Ti2CuSi2 in C2/m | r2SCAN | G 87 GPa | modulus of elasticity in tension 220 GPa
Ag₂₄RhP₇Te₃₂ in P1 | r2SCAN+rVV10 | G 12 GPa | modulus of elasticity in tension 31 GPa
LiTi₅Sb₃ in P6₃/mcm | r2SCAN+rVV10 | G 60 GPa | modulus of elasticity in tension 151 GPa
CaLaN₄ in C2 | r2SCAN | G 35 GPa | modulus of elasticity in tension 93 GPa
NdAg₂Zn₃ in P6/mmm | r2SCAN | G 40 GPa | modulus of elasticity in tension 105 GPa
double perovskite Bi₂NiMnO₆ in P2₁/c | r2SCAN+U | G 68 GPa | modulus of elasticity in tension 177 GPa
Gd₂Co₂GaC in Immm | r2SCAN | G 37 GPa | modulus of elasticity in tension 101 GPa
Lu₁₂Ta₃ReO₂₈ in C2 | r2SCAN | G 90 GPa | modulus of elasticity in tension 228 GPa
CuNi₃O₆ in P1̄ | r2SCAN | G 48 GPa | modulus of elasticity in tension 125 GPa
CuAsTe in Pnma | r2SCAN | G 23 GPa | modulus of elasticity in tension 61 GPa
ordered Mg₀.₅Zn₀.₅Te₀.₇₅Se₀.₂₅ in C2 | r2SCAN+rVV10 | G 19 GPa | modulus of elasticity in tension 50 GPa
YAgW2O8 in C2/m | r2SCAN+rVV10 | G 45 GPa | modulus of elasticity in tension 120 GPa
LiNb₅O₈ in P2₁/c | r2SCAN | G 49 GPa | modulus of elasticity in tension 130 GPa
Bi₂Fe₄O₉ in Pbam | r2SCAN | G 45 GPa | modulus of elasticity in tension 115 GPa
CrTi2O6 in P-31m | r2SCAN+U+rVV10 | G 129 GPa | modulus of elasticity in tension 325 GPa
Y4OSe3 in I4/mmm | r2SCAN | G 40 GPa | modulus of elasticity in tension 105 GPa
full-Heusler Ni₂TiIn | PBEsol | G 51 GPa | modulus of elasticity in tension 138 GPa
NaBaSn in Pnma | r2SCAN+rVV10 | G 8 GPa | modulus of elasticity in tension 22 GPa
Zr₂Cu in C2/m | r2SCAN | G 31 GPa | modulus of elasticity in tension 86 GPa
Ca₁₆BiMo₁₅O₄₈ in P1 | r2SCAN+U | G 74 GPa | modulus of elasticity in tension 194 GPa
OsCu₄₈Sn₁₅ in Fmm2 | r2SCAN | G 42 GPa | modulus of elasticity in tension 114 GPa
Hf₃O in R3̄c | r2SCAN+rVV10 | G 88 GPa | modulus of elasticity in tension 223 GPa
Mg₂RhAg in P4/mmm | r2SCAN | G 43 GPa | modulus of elasticity in tension 112 GPa
Al3Se4 in R-3m | r2SCAN+rVV10 | G 23 GPa | modulus of elasticity in tension 59 GPa